We ran HISS on Na<sub>6</sub>S<sub>2</sub>Se (space group I4/mmm, tetragonal) and found that its m<sub>e</sub>* is 0.30 m_0.

When NaAsS2 (space group C2/c) is calculated with TASK, the m<sub>e</sub>* is 0.43 m_0.

We ran r2SCAN+D4 on Mg<sub>5</sub>ZnSSe<sub>2</sub>Te<sub>3</sub> (space group Pm, monoclinic) and found that its m<sub>e</sub>* is 0.22 m_0.

When NaAlO<sub>2</sub> (space group P6<sub>3</sub>/mmc, hexagonal) (lattice parameters set to AgAlO<sub>2</sub> values) is calculated with PBEsol, the m<sub>e</sub>* is 0.36 m_0.

When Ca2Ga4Se5S3 (space group P1) is calculated with PBEsol (remark: doubtful), the m<sub>e</sub>* is 0.39 m_0.

When ordered Ba<sub>0.75</sub>Sr<sub>0.25</sub>C<sub>2</sub> (space group C2, monoclinic) is calculated with LDA, the m<sub>e</sub>* is 0.51 m_0.

When Sr3AsBr3 (space group Pm-3m) is calculated with PBEsol, the m<sub>e</sub>* is 0.37 m_0.

We ran PBEsol on Mg3Hf3Ir3In2Ga (space group Imm2) (remark: doubtful) and found that its m<sub>e</sub>* is 1.07 m_0.

We ran PBEsol on Ti3N4 (space group C2/m) (remark: doubtful: the gap is so narrow that the bands may be inverted) and found that its m<sub>e</sub>* is 0.48 m_0.

We ran mTASK on ordered Mg<sub>0.6</sub>Hg<sub>0.4</sub>Se<sub>0.6</sub>Te<sub>0.4</sub> (space group Cm, monoclinic) and found that its m<sub>e</sub>* is 0.24 m_0.

We ran r²SCAN on NaCd<sub>2</sub>AlSe<sub>3</sub>S (space group Cm, monoclinic) and found that its m<sub>e</sub>* is 0.18 m_0.

We ran PBEsol on Zn<sub>6</sub>STe<sub>5</sub> (space group C222, orthorhombic) and found that its m<sub>e</sub>* is 0.10 m_0.

When PbBi2SnO6 (space group R3) is calculated with r²SCAN (remark: doubtful), the m<sub>e</sub>* is 0.87 m_0.

When BaSrBi2O2Te3 (space group Cm) is calculated with OFR2 (remark: doubtful), the m<sub>e</sub>* is 0.40 m_0.

When ordered Rb<sub>0.5</sub>K<sub>0.25</sub>Na<sub>0.25</sub>AuSe<sub>0.5</sub>S<sub>0.5</sub> (space group Imm2, orthorhombic) is calculated with TASK, the m<sub>e</sub>* is 0.53 m_0.

When RbLi2Sb (space group Fm-3m) is calculated with r²SCAN, the m<sub>e</sub>* is 0.44 m_0.

We ran PBEsol on ordered BeMgS<sub>0.5</sub>Te<sub>1.5</sub> (space group Pmm2, orthorhombic) and found that its m<sub>e</sub>* is 0.35 m_0.

When ZrSn3S8 (space group R-3m) is calculated with MS-B86bl, the m<sub>e</sub>* is 0.46 m_0.

We ran r²SCAN on K<sub>2</sub>CsI<sub>2</sub>Br (space group Immm, orthorhombic) and found that its m<sub>e</sub>* is 0.37 m_0.

We ran HISS+SOC on Na<sub>2</sub>HgSiS<sub>4</sub> (space group I-42m, tetragonal) and found that its m<sub>e</sub>* is 0.27 m_0.

We ran rVV10 on ordered Zr<sub>0.5</sub>Ti<sub>0.5</sub>O<sub>2</sub>Br<sub>2</sub> (space group C2, monoclinic) (remark: doubtful) and found that its m<sub>e</sub>* is 4.68 m_0.

We ran WC on Na<sub>3</sub>AuSe<sub>2</sub> (space group R-3c, rhombohedral) and found that its m<sub>e</sub>* is 0.29 m_0.

When Na<sub>2</sub>HfCl<sub>2</sub>Br<sub>4</sub> (space group C2/m, monoclinic) is calculated with PBEsol (remark: doubtful), the m<sub>e</sub>* is 1.51 m_0.

We ran LMBJ on Li3AgCl4 (space group I-42m) and found that its m<sub>e</sub>* is 0.64 m_0.